Simulation summary

r2SCAN-D4//ωB97X-D3(BJ) gives the gas-phase protolysis ReF6 + HN(CH3)2 → Re(N(CH3)2)F5 + HF (remark: the same calculation in ωB97M-V missed its lab check on activation energies; strong spin-orbit coupling is left out) an activation enthalpy at 298 K (from separated reactants, doublet path) of 20.7 kJ/mol. PW6B95-D3(BJ)//ωB97X-D3(BJ) gives the gas-phase oxidative addition of CH4 to Mo(C6H6)(CO)2 to form MoH(C6H6)(CH3)(CO)2 (remark: the same calculation in ωB97M-V missed its lab check on activation energies; part of the path wasn't followed, so the barrier may be higher) an activation enthalpy at 298 K (from separated reactants, singlet path) of 41.6 kJ/mol. r2SCAN-D4//ωB97X-D3(BJ) gives the gas-phase ligand-exchange reaction InH2Cl + SiH4 → InH3 + SiH3Cl (remark: not checked against measurements) an activation enthalpy at 298 K (from separated reactants, singlet path) of 66.5 kJ/mol. r2SCAN-D4//ωB97X-D3(BJ) gives the gas-phase oxidative addition RhCp + H2S → RhHCp(SH) (remark: the same calculation in ωB97M-V missed its lab check on activation energies; spin-contaminated) an activation enthalpy at 298 K (from separated reactants, singlet path) of -89.7 kJ/mol. PW6B95-D3(BJ)//ωB97X-D3(BJ) gives the gas-phase abstraction Rh(EtCp)(chd) + OH → Rh(cyclo[C(CHCH3)CHCHCHCH])(chd) + H2O (chd: 1,3-cyclohexadiene) (remark: the same calculation in ωB97M-V missed its lab check on activation energies; a lower saddle may exist) an activation enthalpy at 298 K (from separated reactants, doublet path) of -17.4 kJ/mol. PW6B95-D3(BJ)//ωB97X-D3(BJ) gives the reaction of MoF5 with HCOOH to form Mo(HCOO)F4 and HF in the gas phase (remark: the same calculation in ωB97M-V missed its lab check on activation energies; a lower saddle may exist) an activation enthalpy at 298 K (from separated reactants, doublet path) of -9.7 kJ/mol.